DFT results

Q: What does HSE06+D3 give for Cu2CdI4 (I-42m)?
A: The computed smallest direct gap is 2.69 eV, the density is 5.71 g cm⁻³ and the decomposition energy (negative if stable) is 16 meV/atom.

Q: What does HSE06 give for KAg2TaS4 (I-42m)?
A: The computed smallest direct gap is 2.92 eV.